amorphous SiO2 surface with 4.1 F atoms per nm², (dimethylamino)trimethylsilane adsorbed, 1.45 nm² cell
functional: transition-state theory on rev-vdW-DF2//r2SCAN+rVV10
remark: not checked against measurements; one patch of a glass that a learned potential made; the slab has a lower form
log10 k_des (k_des in s⁻¹) for desorption of the intact molecule at 150 °C: 12.3

amorphous Si3N4 with 4.3 NH2 and 4.3 NH per nm², carrying the product of Mo(PhEt)2 → Mo(PhEt)* + PhEt, H2 adsorbed, 1.16 nm² cell
functional: transition-state theory on HSE06-D3(BJ)//r2SCAN+rVV10
remark: not checked against measurements; one patch of a glass that a learned potential made; the precursor's own reaction is doubtful; the slab has a lower form
log10 k_des (k_des in s⁻¹) for desorption of the intact molecule at 150 °C: 12.6
log10 k_des (k_des in s⁻¹) for desorption of the intact molecule at 250 °C: 12.7
log10 k_des (k_des in s⁻¹) for desorption of the intact molecule at 350 °C: 12.8
log10 k_des (k_des in s⁻¹) for desorption of the intact molecule at 450 °C: 12.8

clean W(110) surface, isopropoxodimethylaluminium adsorbed on a full inhibitor layer of acetic acid (bound by AcOH → C2H3O2* + ½ H2; 7.4 per nm²), less one molecule per cell,, 1.48 nm² cell
functional: transition-state theory on optB88-vdW//r2SCAN+rVV10
remark: not checked against measurements; a better pose may have been missed; the adsorbed precursor has a lower state, perhaps behind a barrier; with estimated vibrations
log10 k_des (k_des in s⁻¹) for desorption of the intact molecule at 150 °C: 12.1

clean Ru(0001) surface, (cyclopentadienyl)tris(dimethylamido)hafnium adsorbed on a full inhibitor layer of trimethoxy(propyl)silane (bound by Si(nPr)(OMe)3 → SiC6H15O3* + ½ H2; 1.9 per nm²), 1.57 nm² cell
functional: transition-state theory on rev-vdW-DF2//r2SCAN+rVV10
remark: not checked against measurements; with estimated vibrations
log10 k_des (k_des in s⁻¹) for desorption of the intact molecule at 150 °C: 12.6